First-principles data

[rev-vdW-DF2] reaction Cu(CH3NC(CH2)NCH3)* → Cu* + CH3NC(CH2)NCH3* on Al/Cu-terminated θ-CuAl2(101) (remark: the saddle has no imaginary mode on a rigid slab): length of the breaking Cu-N bond in the transition state = 2.71 Å, Bader charge on the adsorbate in the transition state (net) = -2.58 e, zero-point vibrational energy correction to the forward reaction barrier = -0.06 eV